DFT results

* Ni1 Pd1 V1 (space group Pmmn): WC (remark: doubtful: it includes the strain energy of another functional's geometry) enthalpy of formation -0.25 eV/atom
* Cu1 Pt12 Ti3 (space group P4/mmm): r2SCAN enthalpy of formation -0.76 eV/atom
* Ba1 Ga1 Li2 (space group R-3m): PET-OMAD-S (machine-learned potential) enthalpy of formation -0.18 eV/atom
* Fe4 Ge1 Hf5 (space group P4/mmm): LDA enthalpy of formation -0.39 eV/atom
* Au2 Cu3 Ga2 Ni1 (space group Amm2): r²SCAN+rVV10 enthalpy of formation -0.08 eV/atom
* tin ditelluride (space group P6_3mc): rev-vdW-DF2 enthalpy of formation -0.12 eV/atom
* S4 Si1 Zn2 (space group I-42d): SevenNet-0 (machine-learned potential) enthalpy of formation -0.65 eV/atom
* C4H4S2 (space group P2_1): r²SCAN+D3(BJ)-ATM enthalpy of formation 0.18 eV/atom
* Ba3 Ge4 (space group Immm): PET-OMAD-S (machine-learned potential) enthalpy of formation -0.57 eV/atom
* Ti2NbVO8 (space group Pmmm): BLYP enthalpy of formation -2.85 eV/atom
* C5 Si3 Ta1 V1 (space group P3m1): PET-OMat-S (machine-learned potential) enthalpy of formation -0.05 eV/atom
* La6 N2 Sn3 (space group I4/mmm): HSE06 (remark: doubtful: it includes the strain energy of another functional's geometry) enthalpy of formation -1.13 eV/atom
* C3 Si1 Zr8 (space group R-3m): SevenNet-l3i5 (machine-learned potential) enthalpy of formation -0.58 eV/atom
* TaAu2Cu (space group P4/mmm): mBEEF enthalpy of formation -0.13 eV/atom
* Au5 Bi2 Co1 In2 (space group P3m1): WC (remark: doubtful: it includes the strain energy of another functional's geometry) enthalpy of formation 0.12 eV/atom
* Cd3 Hg1 S2 Te2 (space group Pm): PBEsol enthalpy of formation -0.38 eV/atom
* Ga2 In1 Se4 (space group Pm): rev-vdW-DF2 enthalpy of formation -0.49 eV/atom
* CoIr2In3 (space group P-3m1): PET-OMat-S (machine-learned potential) enthalpy of formation 0.01 eV/atom
* Cd1 Hg2 Te5 Zn2 (space group R3m): MACE-MPA-0+D3(BJ) (machine-learned potential) enthalpy of formation -0.24 eV/atom
* Ni2 Sc1 Ti1 (space group P4/mmm): optB86b-vdW (remark: doubtful: it includes the strain energy of another functional's geometry) enthalpy of formation -0.46 eV/atom
* Cd1 O4 Sn3 (space group I4mm): LDA enthalpy of formation -1.47 eV/atom
* Cu1 In1 O5 Sc2 (space group P3m1): revTPSS (remark: doubtful: it includes the strain energy of another functional's geometry) enthalpy of formation -2.21 eV/atom
* Al1 In1 La2 O6 (space group R-3): r2SCAN enthalpy of formation -3.22 eV/atom
* C6 Ge1 Si5 (space group P3m1): LDA (remark: doubtful: it includes the strain energy of another functional's geometry) enthalpy of formation 0.48 eV/atom